DFT results

ScAlTa2O8(100) surface in Cmmm, slab thickness = 9.7 Å by SOGGA => electron affinity 5.87 eV
Sc4SiTe3(100) surface in I4/mmm, slab thickness = 11.4 Å by GAM => work function 3.46 eV